{"formula": "Cu₂CdSiSe₃Te", "sg": "Cm", "case": "at 0.5 gigapascals", "xc": "SevenNet-l3i5 (machine-learned potential)", "arithmetic mean of the Voigt and Reuss shear moduli [GPa]": 19.02, "VRH Young's modulus [GPa]": 51.43, "Poisson's ratio (Voigt–Reuss–Hill average)": 0.352, "vL (polycrystal) [km s⁻¹]": 3.919, "polycrystalline transverse sound velocity [km s⁻¹]": 1.874, "ΘD (elastic) [K]": 216.8}